## Nb2Pt (No. 129)
optB86b-vdW results
remark: doubtful: it includes the strain energy of another functional's geometry
ΔHf: -0.4 eV atom⁻¹

## HgTl2PbBr4 (No. 12)
DFT-r2SCAN results
average volume per atom: 35 Å³/atom